r²SCAN+rVV10//rev-vdW-DF2 predicts that Al(CH3CH(CH2)CH3)3I* → Al(CH3CH(CH2)CH3)2I* + CH3CH(CH2)CH3* on the Al-terminated Al3Ti(110) surface (remark: the same calculation in rev-vdW-DF2 missed its lab check) has a reaction barrier measured from the adsorbed reactant of 0.97 eV. DFT (r2SCAN) gives Cu substituting for Ni at the Σ7 (321)[-111] symmetric tilt grain boundary in CsCl-type NiAl (substituting for Ni 1.2 Å from the boundary plane, one solute atom per 0.92 nm²) (remark: not checked against measurements) a solute binding energy relative to a substitutional site in bulk NiAl, negative if bound of -0.10 eV. ωB97M-V/SMD//B3LYP-D4 gives aqueous-phase rupture of the Ti–N linkage in Ti(OH)3-NH2, a molecular model of surface-oxidised titanium nitride, by H2O2 whose O–O bond stays unbroken (3 additional explicit H₂O, etchant at 1 mol L⁻¹, path starting with binding of the new group at the metal center) (remark: this method missed its lab check; includes the metal's uptake of water; the metal may hold too few waters) a relative electronic energy of the pre-reactive complex (separated reactants set to zero) of -69.0 kJ/mol, an electronic energy of the first transition state (Ti-O bond formation) relative to the separated reactants of -64.6 kJ/mol, an electronic energy of the first intermediate (bond intact, new non-water ligand on the metal) relative to the separated reactants of -71.1 kJ/mol, an electronic energy of TS2 (H transfer) relative to the separated reactants of -16.7 kJ/mol, a second-intermediate electronic energy (bond not yet cleaved, incoming non-water group coordinated to the metal, zero at infinitely separated reactants) of -74.2 kJ/mol and an electronic energy of the third transition state relative to the separated reactants (Ti-O forms and H transfer) of -70.8 kJ/mol. LAK on r²SCAN geometries predicts that an O atom (bonded to 1 In, 1 Ga and 1 Zn; to 2 In, 1 Ga and 1 Zn without the defect; 2.32 Å from the defect) at interstitial H (charge -1; as a hydroxyl; nearest metals Zn at 2.5 Å, In at 2.5 Å, In at 2.7 Å, Zn at 2.7 Å and Zn at 2.8 Å) in amorphous InGaZnO4 (cooled at 270 K/ps) (remark: such values missed their lab check; a learned potential made the glass; the structure isn't a minimum in HSE06; it may ionize in a larger cell; metals trap two of the electrons, and in HSE06 such forms are almost never as stable as charge +1; includes a lasting rearrangement of the glass) has a NQCC C_Q for ¹⁷O of 3.54 MHz. ωB97M-V//ωB97X-D3(BJ) predicts that the gas-phase dissociation SiOI2⁻ → SiI2 + O⁻ (remark: not checked against measurements) has a 0 K dissociation energy of 6.11 eV. TASK on r²SCAN geometries predicts that 4H-SiC (P63mc) with a substitutional B concentration of 3.0×10²¹/cm³ (6.25% of Si lattice sites) (periodic supercell, dopant charge state q = 0, h site next to 4 C, undoped r2SCAN cell parameters, site point group 3m, SOC not included) (remark: not checked against measurements; another form is close in energy, and other methods may prefer it) has a root-mean-square matrix element for hole scattering by dopants, multiplied by the cell volume, at wavevector transfer 1.18 Å⁻¹ and 0.60 eV from the band edge of 38 eV Å³. rev-vdW-DF2 gives the reaction OH* → H* + O* on Sc/Si-terminated ScSi(010) (axes c < a < b) (remark: not checked against measurements; the program warned about an electronic state) a reaction energy with each species adsorbed separately of -0.14 eV. HSE06-D3(BJ)//r²SCAN+rVV10 predicts that the reaction N-H* + HfCpCl3 → N-Hf(C5H5)Cl2* + HCl (HfCpCl3 = trichloro(cyclopentadienyl)hafnium) on a-Si3N4 slab terminated by NH2 (4.3 nm⁻²) and NH (4.3 nm⁻²) (simulation cell cross-section 1.16 nm²) (remark: not checked against measurements; its edge-sharing tetrahedra may be unusually reactive; one patch of a glass that a learned potential made; the adsorbed by-product has given its proton to another atom; the slab has a lower form) has a ΔE, separated reactants → adsorbed products of -1.18 eV and an E_des of the gaseous product of 0.70 eV. CCSD(T)//ωB97X-D3(BJ) gives the vapor-phase conversion of BCl3 and SiH3 into BCl2 and SiH3Cl by an abstraction mechanism an enthalpy of reaction at 298 K of 40.0 kJ/mol. RPBE//rev-vdW-DF2 gives the reaction cyclo[CH(O)CH2CH2CHCHCH]* → chd* + O* on Ru(10-11) (chd: 1,3-cyclohexadiene) a reaction barrier measured from the adsorbed reactant of 0.52 eV. PBEsol on r²SCAN+rVV10 geometries predicts that Y in place of Hf paired with a vacancy of O at the 180° domain wall on (010) in polar orthorhombic (Pca21) HfO2 (with the tetragonal pattern reversed and the polar layers in register, which is locally Pbca, charge +1, defect at (0, 0, 0) and (-0.25, -0.25, -0.25) of the non-polar parent's cell, 3-fold O site, one defect per 53 Å² of wall) (remark: not checked against measurements; uncorrected for its images' field, which can attract the wall) has a domain-wall binding energy of the defect (positive = bound) of -0.012 eV and an abs(ΔE) between the two domains of 0.579 eV. RPBE gives CrB-type VB (remark: not checked against measurements) a ρ₀λ product along a (constant mean free path approximation) of 18.0 ×10⁻¹⁶ Ω m², a ρ₀λ product along b (constant mean free path approximation) of 11.8 ×10⁻¹⁶ Ω m², a ρ₀λ product along c (constant mean free path approximation) of 11.8 ×10⁻¹⁶ Ω m² and an orientation-averaged ρ₀λ figure of merit in the constant-mean-free-path approximation of 13.3 ×10⁻¹⁶ Ω m². DFT (r2SCAN) gives the P–vacancy complex (P_{C}–V_{Si}) in 4H-SiC in P6_3mc (hk pair with h on the Si sublattice and k on the C sublattice, net magnetic moment 1 μB when the charge is 0 and 0 μB when it is -1) (remark: the same atoms are lower as another defect; the spin is unsure; it has rearranged away from the named sites; this method missed its lab check) a (-1/0) thermodynamic transition level above the valence band edge of 2.58 eV and a (-1/0) thermodynamic transition level below the conduction band edge of 0.03 eV. hybrid DFT (HSE06) predicts that Al on Hf's site in HfO2 in Pca21 (charge 0, spin 1/2, about C1 symmetry, nucleus: O with 1 Al at 1.98 Å and 2 Hf at 2.04 to 2.15 Å, 2.45 Å from the atom with the most spin) (remark: a lower, rearranged state exists; the electron may be partly the host's own) has a p-orbital spin population in the atom's PAW sphere of 0.092 electrons. RPBE//r²SCAN+rVV10 gives the reaction OH* + H2 → H* + H2O on disordered RuO2 layer on Ru(0001), with 3.8 OH per nm² (a model of ruthenium's native oxide) (simulation cell cross-section 1.57 nm²) (remark: r2SCAN+rVV10 missed its lab check on barriers; its electronic state is in doubt; one patch of a glass that a learned potential made) an ETS − EIS, with the adsorbed state as initial state (IS) of 0.58 eV and an apparent activation energy relative to the separated reactants of 0.77 eV. ωB97X-D3(BJ) predicts that gas-phase CH3CH2I activation by Pt(CH3)2 through oxidative addition to yield Pt(C2H5)(CH3)2I has a change in entropy from reactants to products at 298 K and 1 bar of -162.6 J/(mol K) and a ΔZPVE from reactants to products of 6.8 kJ/mol.